{"formula": "SrOsO3", "sg": "Pnma", "xc": "DFT-r2SCAN", "density [g/cm³]": 8.78, "energy above competing phases [meV/atom]": 68, "cohesive energy [eV/atom]": 5.62, "states at Fermi level [per eV per atom]": 0.22}